Calculated properties

Within hybrid DFT (HSE06), N on C's site with added H near the interface of SiO2 on 4H-SiC(11-20) (interface 1, 2.4 Å inside the 4H-SiC) (remark: one site in one model; a metastable level; the passivant doesn't stay bonded at the defect; its depth differs with its charge; this method missed its lab check) is found to have an E(+2/+1) − E_V in terms of the 4H-SiC valence band edge of 0.77 eV.